DFT results

formula	symmetry	theory	heat of formation [eV/atom]
Y3Sc2GaN6	Cmmm	DFT-PBEsol	-1.52